DFT results

At the HSE06 with spin-orbit coupling level, ZnIn2SnSb4 (space group I-42m) shows a calculated bandgap of 0.15 eV.
According to DFT (r2SCAN), ScCuGe (space group P-62m) has a calculated bandgap of 0.00 eV.
According to QSGW, CaBiS2F (space group P4/nmm) has a calculated bandgap of 1.33 eV.
At the hybrid DFT (HSE06) level, KZnSb (space group P63/mmc) shows a calculated bandgap of 1.25 eV.
According to hybrid DFT (HSE06), Mo3I8 (space group P-3m1) has a calculated bandgap of 0.00 eV.
At the an optimally tuned hybrid with spin-orbit coupling level, Tl2CdTe2 (space group P21/c) shows a calculated bandgap of 1.32 eV.
At the DFT (r2SCAN) level, CuHg2InSe4 (space group I-42m) shows a calculated bandgap of 0.00 eV.
According to HSE06+D3, Cu2HgGeTeS3 (space group Cm) has a calculated bandgap of 1.02 eV.
According to hybrid DFT (HSE06), MgBe2Se3 (space group Cc) has a calculated bandgap of 3.53 eV.
According to r2SCANh, SrNi4O8 (space group R-3m) has a calculated bandgap of 1.19 eV.
At the hybrid DFT (HSE06) level, NiSi3P4 (space group I-42m) shows a calculated bandgap of 0.90 eV.
At the DFT (r2SCAN) level, Co13Pt3 (space group P-6m2) shows a calculated bandgap of 0.00 eV.